Computed values

When the gas-phase ligand exchange MoF5 + SiH(CH3)3 → MoHF4 + SiF(CH3)3 is calculated with ωB97X-D3(BJ), the Mo-F distance (reacting bond in the first reactant) is 1.81 Å, the Mo-F Mayer bond order (reacting bond in the first reactant) is 0.96, the Hirshfeld charge on the Mo in the first reactant is 1.08 e, the Si-H distance (reacting bond in the second reactant) is 1.49 Å, the Si-H Mayer bond order (reacting bond in the second reactant) is 0.94 and the Hirshfeld charge on the Si in the second reactant is 0.36 e. We ran ωB97X-D3(BJ) on the transition state of the gas-phase ligand exchange Mo(CH3)2F4 + Al(CH3)3 → Mo(CH3)3F3 + Al(CH3)2F (singlet path) and found that its Mo-F distance (breaking bond) is 2.01 Å, its Mo-F Mayer bond order (breaking bond) is 0.48, its Al-C distance (breaking bond) is 2.02 Å, its Al-C Mayer bond order (breaking bond) is 0.85, its Mo-C distance (forming bond) is 3.14 Å and its Mo-C Mayer bond order (forming bond) is 0.23.